Simulation summary

GeInSbTe4, atomically thin sheet | HSE06@PBE (remark: doubtful) | ionization potential 5.1 eV
BaSb2Te4, atomically thin sheet | r²SCAN | ionization potential 5.5 eV
PbSn3S2Se2, atomically thin sheet, -0.75% biaxial strain in its plane | GGA-PBE (remark: doubtful) | ionization potential 4.3 eV
NiRuCl6, atomically thin sheet, +1% biaxial strain in its plane | LDA | ionization potential 6.3 eV